DFT results

MoPt6Al [P4/mmm] was studied in r²SCAN with spin–orbit coupling, where its magnetocrystalline anisotropy constant equals -0.42 MJ/m³ and its magnetocrystalline energy equals -0.31 meV per magnetic atom.
The 197Au Mössbauer effect in Au2PtMg3Sc3 [P-62m, #189] was studied in r²SCAN, where its Au quadrupole splitting equals -0.31 mm/s, its EFG Vzz (Au) equals -2.91 ×10²¹ V/m² and its EFG asymmetry parameter η at the Au site equals 0.00.
Within r²SCAN, Cu2CdSnSe2S2 [Fmm2] is found to have a one-dimensional rms displacement of Cu atoms at 298 K of 0.139 Å, a one-dimensional rms displacement of Cd atoms at 298 K of 0.128 Å, a one-dimensional rms displacement of Sn atoms at 298 K of 0.099 Å, a one-dimensional rms displacement of Se atoms at 298 K of 0.107 Å and a one-dimensional rms displacement of S atoms at 298 K of 0.106 Å.
Within r²SCAN, IrGdGe [Pnma, #62] is found to have an EFG Vzz (Ir) of 13.3 ×10²¹ V/m² and an EFG asymmetry parameter η at the Ir site of 0.80.